DFT results

| crystal | space group | system | functional | remark | result |
|---|---|---|---|---|---|
| HfCoNiSi3 | R3m | at p = 4 GPa | WC | - | near-Fermi-level density of states (DOS, window half-width ≈ 0.2 eV) 0.346 states/eV per atom |
| Rb3CdH5 | I4/mcm | +0.8% (001) biaxial strain | HSE | - | theoretical minimum direct band gap 4.241 eV |
| MgSn3O4 | I4mm | - | optB88-vdW | - | volume per atom 18.3 Å3/atom |
| Cu2GaBTe4 | I-4 | -0.5% [100] uniaxial strain | r²SCAN | without LO-TO splitting | maximum zone-center phonon frequency (no LO-TO splitting) 482 1/cm |
| Hf6N2O | P-31m | - | r²SCAN | - | density 13.34 g/cm³; mean distance to the closest neighbouring atom 2.267 Å; unit-cell edge length a 5.581 Å; unit-cell parameter c 5.146 Å; ⟨d⟩ from the Hf site to its 3 NNs 2.274 Å |
| CGe3Si | Imm2 | - | HSE | - | heat of formation 0.47 eV atom⁻¹ |
| CaMg2Te3 | Cmcm | - | optB88-vdW | doubtful: it includes the strain energy of another functional's geometry | heat of formation -1.12 eV atom⁻¹ |
| BeZn2Se2Te | P3m1 | - | HSE | - | unit-cell edge length a 4.016 Å; unit-cell parameter c 9.822 Å; density 5.147 g/cm³; mean distance to the closest neighbouring atom 2.381 Å |
| RbLiS | P-6m2 | - | HSE | - | theoretical VBM–CBM gap 3.49 eV |
| TaRuGe | P-6m2 | - | DFT-LDA | - | volume per atom 14.7 Å3/atom |
| GeTiO4 | Cc | +2% (100) biaxial strain | PBEsol+DMFT | - | largest local d moment surviving at long times in the paramagnet 0.000 Bohr magnetons; highest instantaneous on-site magnetic moment of the d electrons 1.202 Bohr magnetons |
| BaCu2 | P6/mmm | - | HSE | - | near-Fermi-level density of states (DOS, window half-width ≈ 0.2 eV) 0.370 states/eV per atom; mean Fermi velocity ⟨v_F⟩ 5.778 10⁵ m/s; G_VRH 18.55 GPa; Young's modulus (Voigt–Reuss–Hill average) 47.22 GPa; second-order elastic constant C11 62.47 GPa; second-order elastic constant C12 24.11 GPa |
| PtPdTe3S | P3m1 | - | rVV10 | - | near-Fermi-level density of states (DOS, window half-width ≈ 0.2 eV) 0.512 states/eV per atom; G_VRH 25.30 GPa; Young's modulus (Voigt–Reuss–Hill average) 66.20 GPa; second-order elastic constant C11 123.8 GPa; second-order elastic constant C12 48.77 GPa; second-order elastic constant C13 37.81 GPa |
| TaNi3 | Fmmm | - | WC | - | near-Fermi-level density of states (DOS, window half-width ≈ 0.4 eV) 0.451 states/eV per atom |
| Zr2W2C3 | R-3m | - | PET-OMat-S (machine-learned potential) | - | B_0 246 GPa |
| CaMgSe2 | P4/mmm | - | HLE17 | - | CBM effective mass 0.31 mₑ |